[r2SCAN meta-GGA] K2TeBr4I2 in #87, -3% isotropic strain within the (001) plane: strain along the (001) plane normal = 2.284 %